HSE06 with r2SCAN's spin-orbit shift run on GeS on PdS2 finished: computed band gap Eg of PdS₂ = 2.214 eV, computed band gap Eg of GeS = 2.380 eV
DFT-r2SCAN run on Sr₃Mo electrode on a-SiO₂ (remark: a learned potential made the glass) finished: Φm,eff = 3.061 eV, metal work function after separation from the dielectric = 2.521 eV
DFT-r2SCAN run on Ni on ZnO(10-10) finished: interfacial energy per unit area (γ_int) = 2.00 J/m^2
r2SCAN+rVV10 run on bilayer ZrBr (remark: this method failed a lab check: normal stiffness) finished: normal stiffness = 55.9 GPa/nm
r2SCAN+rVV10 with HSE06 band edges run on hexagonal LaSeF(101̄0) with a monoclinic NbSb₂(201̄) overlayer (remark: this method failed a lab check: a barrier's change between two metals on one substrate) finished: Schottky barrier height for electrons = 0.87 eV, Schottky barrier height for holes = 1.58 eV
r2SCAN+rVV10 run on Ta(110) on a HfC(001) substrate finished: separation work = 3.43 J/m^2, effective work of adhesion min(W_sep, 2γ_metal) = 3.43 J/m^2, equilibrium contact angle = 78 deg, separation between the metal and substrate slabs = 1.83 Å
r2SCAN with HSE06 band edges run on Cr3Ga on AlP(001) (remark: this method failed its lab check) finished: Schottky barrier height for electrons = 0.74 eV, Schottky barrier height for holes = 1.52 eV
r2SCAN+rVV10 run on tetragonal TiAl₃(112)/rhombohedral BaSnF₆(101̄0) finished: shortest interatomic distance across the interface = 1.77 Å, interfacial dipole energy = -0.50 eV
r2SCAN+rVV10 run on tetragonal TaP(103)/cubic Lu₂O₃(110) (remark: this method failed a lab check: work of separation) finished: ideal work of separation (W_sep) = 1.42 J/m^2
r2SCAN+rVV10 with HSE06 band edges run on cubic GaAs(110)/orthorhombic LaGaO₃(100) heterointerface finished: valence band lineup (GaAs measured from LaGaO₃) = 3.96 eV, conduction band lineup (GaAs measured from LaGaO₃) = -0.24 eV
r2SCAN+rVV10 run on single-layer MoSi₂N₄/ZrC(100) interface finished: unrelaxed W_sep = 0.400 J/m^2, sheet-to-surface distance = 3.334 Å, contact work function = 3.999 eV, E_vac(with sheet) − E_vac(without sheet) = -0.351 eV
r2SCAN+rVV10 run on hexagonal Hf₅Al₃N(101̄0)/tetragonal CdZnTe₂(100) [zincblende (110)] (remark: this method failed a lab check: work of separation) finished: ideal work of separation (W_sep) = 1.39 J/m^2